RuCo2PtSi8 (space group P4/mmm) by SevenNet-l3i5 (machine-learned potential) (remark: doubtful: it relaxed to a cell whose proportions differ from the given one's by over 8%) -> formation energy -0.48 eV atom⁻¹
La2VRuO6 (space group P4/mmm) by LDA (remark: not the ground state; doubtful) -> formation energy -2.88 eV atom⁻¹
BiSbTe3 (space group Cm) by PBE+D3(BJ) -> formation energy -0.18 eV atom⁻¹
In2GaP3 (space group Imm2) by PBEsol -> formation energy -0.26 eV atom⁻¹
BaSrW2O6 (space group Fm-3m) by PBE (remark: doubtful: it includes the strain energy of another functional's geometry) -> formation energy -2.46 eV atom⁻¹
HfTiCN (space group R3m) by PET-OMat-S (machine-learned potential) -> formation energy -1.38 eV atom⁻¹
FeCo2Mn (space group Pmmm) by PBEsol -> formation energy 0.02 eV atom⁻¹
Ge2BiSbTe5 (space group P1), P1 ordering, 44% unlike pairs by LDA (remark: doubtful: it includes the strain energy of another functional's geometry) -> formation energy -0.05 eV atom⁻¹
Hf3TiSSe7, sheet by PBE (remark: doubtful: it includes the strain energy of another functional's geometry) -> formation energy -1.34 eV atom⁻¹
AgSbS2 (space group Pmmm) by PET-OMat-S (machine-learned potential) -> formation energy -0.03 eV atom⁻¹ [observed: AgSbS2 (phase not stated): formation enthalpy = -103 kJ/mol (298 K, EMF)]
NbMoSe2Te2 (space group P2/m) by rSCAN (remark: doubtful: it includes the strain energy of another functional's geometry) -> formation energy -0.52 eV atom⁻¹
WMoGe2Si2 (space group P4mm) by PBE -> formation energy -0.19 eV atom⁻¹
Zr3MnNi2Si6 (space group Immm) by PBE -> formation energy -0.73 eV atom⁻¹
AgBiCl4 (space group C2/m) by SevenNet-l3i5+D3(BJ) (machine-learned potential) -> formation energy -0.87 eV atom⁻¹
HfTi2Mo3N6 (space group P3m1) by MS2 (remark: doubtful: it includes the strain energy of another functional's geometry) -> formation energy -0.99 eV atom⁻¹
Ag3CuNi2Sn2 (space group Pm) by LDA (remark: doubtful: it includes the strain energy of another functional's geometry) -> formation energy 0.09 eV atom⁻¹